{"compound": "Si(100)-(2×1) with two H atoms per dimer, one at each end", "system": "surface Si atom (bonded to H and 3 Si; 1.4 Å below the adsorbate-free surface's top heavy atom) beside intact adsorbed MoOCl4, θ = 0.85 nm⁻²", "method": "r2SCAN ΔSCF on r2SCAN+rVV10 geometries", "remark": "its lab check passed, but had no case like this; partly dissociated, with a bond stretched by over 18%; at best metastable, as a reacted form is lower; a bond of the surface opens", "Si 2p3/2 core-level binding energy (CLBE, from the surface's pre-adsorption vacuum level, aligned to one measured peak) [eV]": 104.00, "EB(Si 2p3/2) − EB(substrate Si 2p3/2) [eV]": 0.15, "initial-state contribution to the Si 2p3/2 core-level shift relative to the substrate peak [eV]": -0.03, "final-state relaxation term in BE(Si 2p3/2) − BE(substrate Si 2p3/2) [eV]": 0.18}